| Crystal | Case | Functional | Remark | d_min(H_molecule–O_surface) [Å] | Height of the precursor's Ru relative to the undisturbed layer's topmost non-H atom [Å] | sum of the Bader net atomic charges over the adsorbed molecule [e] |
|---|---|---|---|---|---|---|
| amorphous SiO2 film surface with an areal OH density of 4.1/nm² | (1,3-cyclohexadiene)(p-cymene)ruthenium adsorbed on a full inhibitor layer of acetic acid (bound by AcOH + OH* → C2H3O2* + H2O; 3.4 per nm²), less one molecule per cell,, simulation cell cross-section 1.45 nm² | r2SCAN+rVV10 | one patch of a glass that a learned potential made; the slab has a lower form | 2.46 | 0.2 | 0.02 |